Simulation summary

La$_3$BeTiS$_7$ (space group P6$_3$)
functional: r2SCAN
splitting between the top valence band and the next same-spin band: 0.00 eV

Cs$_2$Np$_2$O$_7$ (space group C2/m)
functional: r2SCAN
splitting between the top valence band and the next same-spin band: 0.51 eV

Sr$_2$MnAs$_2$ (space group Ibam)
functional: r²SCAN+rVV10
splitting between the top valence band and the next same-spin band: 0.01 eV

Cs$_2$AgHgF$_6$ (space group I4/mmm)
functional: r2SCAN
splitting between the top valence band and the next same-spin band: 0.30 eV

CaV(PO$_4$)$_2$ (space group C2/m)
functional: r²SCAN+U
splitting between the top valence band and the next same-spin band: 0.34 eV

Ag2Bi2NpS6 (space group C2/m)
functional: r²SCAN+rVV10
splitting between the top valence band and the next same-spin band: 0.40 eV

Na$_2$TlPuF$_6$ (space group R3)
functional: r2SCAN
splitting between the top valence band and the next same-spin band: 0.14 eV

Tl$_2$CuSnS$_4$ (space group I$\bar{4}$)
functional: r²SCAN+rVV10
splitting between the top valence band and the next same-spin band: 0.18 eV

Li$_4$Pu$_3$AsS$_8$ (space group R$\bar{3}$m)
functional: r2SCAN
splitting between the top valence band and the next same-spin band: 0.00 eV
splitting between the highest spin-up and highest spin-down valence states: 1.22 eV

Ba$_4$Cu$_3$TiO$_9$ (space group Pm$\bar{3}$n)
functional: r2SCAN
splitting between the top valence band and the next same-spin band: 0.00 eV

Ba$_6$ZnRu$_2$O$_{12}$ (space group C2/m)
functional: r2SCAN
splitting between the top valence band and the next same-spin band: 0.01 eV

CuFeP$_2$O$_7$ (space group P1)
functional: r²SCAN+U
splitting between the top valence band and the next same-spin band: 1.05 eV

Li$_4$InOsO$_6$ (space group C2)
functional: r2SCAN
splitting between the top valence band and the next same-spin band: 0.08 eV

Zn2FeTaO6 (space group P21/m)
functional: r²SCAN+U
splitting between the top valence band and the next same-spin band: 0.00 eV

Ba$_2$MgFe$_2$B$_2$P$_4$O$_{18}$ (space group P$\bar{1}$)
functional: r²SCAN+U
splitting between the top valence band and the next same-spin band: 1.27 eV

K$_3$NaNp$_2$Te$_6$ (space group C2/m)
functional: r²SCAN+rVV10
splitting between the top valence band and the next same-spin band: 0.00 eV